First-principles data

LDA run on chromium antimony trisulfide, isolated sheet (remark: doubtful) finished: E_vac − E_F = 5.2 eV
PBE run on CuO, sheet finished: E_vac − E_F = 4.6 eV
RPBE run on ZrSiCSn, sheet (remark: doubtful) finished: E_vac − E_F = 4.2 eV
PBE run on GeSc2Se2Te2, isolated sheet (remark: doubtful) finished: E_vac − E_F = 4.8 eV
vdW-DF run on vanadium(IV) selenide, isolated sheet finished: E_vac − E_F = 5.4 eV
PBE run on HfVS4, isolated sheet, fixed HfVSe4 cell (remark: doubtful) finished: E_vac − E_F = 5.7 eV
PBEsol run on TiVSe2Te2, isolated sheet, biaxially strained in plane by +2% (remark: doubtful) finished: E_vac − E_F = 4.8 eV
RPBE run on NbSnS4, sheet, +0.75% uniaxial strain in its plane, at right angles to a shortest lattice vector finished: E_vac − E_F = 5.6 eV
PBEsol run on NbWO4, sheet finished: E_vac − E_F = 7.2 eV
PBE run on TaPtS4, sheet, +1.5% biaxial strain in its plane finished: E_vac − E_F = 5.3 eV
r2SCAN run on TaRhTe4, isolated sheet finished: E_vac − E_F = 4.6 eV
PBE run on TiMo2Se6, isolated sheet, fixed TiMo2S6 cell finished: E_vac − E_F = 4.9 eV
PBE run on Hf2SSe2Te, isolated sheet (remark: doubtful) finished: E_vac − E_F = 5.0 eV
PBE run on TiSSe, isolated sheet (remark: doubtful) finished: E_vac − E_F = 5.4 eV
PBE run on TiSe2, sheet finished: E_vac − E_F = 5.4 eV
PBEsol run on molybdenum(IV) telluride, isolated sheet, uniaxial strain of +0.75% in the sheet plane, transverse to the shortest primitive vector finished: E_vac − E_F = 4.5 eV
PBEsol run on Ni2SeTe, isolated sheet, -1.2% uniaxial strain along the shortest lattice vector (remark: doubtful) finished: E_vac − E_F = 4.9 eV
PBEsol run on carbon, isolated sheet, uniaxial strain of -1% in the sheet plane, transverse to the shortest primitive vector (remark: doubtful) finished: E_vac − E_F = 4.3 eV
PBEsol run on CdWMoO6, isolated sheet finished: E_vac − E_F = 4.6 eV
LDA run on GeSb2S4, isolated sheet, fixed GeSb2Se4 cell (remark: doubtful) finished: E_vac − E_F = 5.3 eV
PBE run on AlGa2Sb3Te9, isolated sheet (remark: doubtful) finished: E_vac − E_F = 5.0 eV
LDA run on ZrTiSe4, isolated sheet, biaxially strained in plane by +1.6% (remark: doubtful) finished: E_vac − E_F = 5.6 eV
r2SCAN run on WVS4, isolated sheet, biaxially strained in plane by +3% finished: E_vac − E_F = 6.1 eV
PBE run on NbTeSe, isolated sheet (remark: doubtful) finished: E_vac − E_F = 5.4 eV